Compound; System; Method; Remark; Result
gas-phase dissociative ionization e⁻ + InMe2(Me-amd) → InMe2 + Me-amd⁺ (rearranged) + 2 e⁻; Me-amd: N,N'-dimethylacetamidinato; ωB97M-V//ωB97X-D3(BJ); not checked against measurements; thermochemical threshold energy at 0 K 11.82 eV
amorphous In-Ga-Zn oxide (In:Ga:Zn = 1:1:2); "O atom (bonded to 2 Ga and 1 Zn; 2.87 Å from the defect) at an O vacancy holding one H (charge +1; as H on metal; the missing O was bonded to 2 Ga and 1 Zn; nearest metals Ga at 1.8 Å, Ga at 2.1 Å, Ga at 3.2 Å, Zn at 3.4 Å and Zn at 3.4 Å)"; r2SCAN meta-GGA; "such values missed their lab check; a learned potential made the glass; includes a lasting rearrangement of the glass"; "quadrupole coupling C_Q of ¹⁷O -4.57 MHz; field-gradient asymmetry η 0.36"
gaseous Bi(NH2)3; name: triamidobismuth; ωB97M-V without VV10//ωB97X-D3(BJ); -; dipole moment 2.82 D
gas-phase dissociative ionization e⁻ + MoCpMe → MoMe + Cp⁺ + 2 e⁻; -; r2SCAN-D4//ωB97X-D3(BJ); not checked against measurements; thermochemical threshold energy at 0 K 11.17 eV